formula & symmetry & functional & net magnetic moment [μB/atom] \\
\hline
CrTaO$_4$ & Cmmm, #65 & r²SCAN+U+rVV10 & 0.00 \\
LuRhGe & Pnma, #62 & GGA-PBEsol & 0.00 \\
Hf$_2$ZrO$_6$ & P4$_2$/mnm, #136 & GGA-PBE & 0.00 \\
Y$_2$TiVO$_6$ & P2$_1$/c, #14 & GGA-PBE & 0.00 \\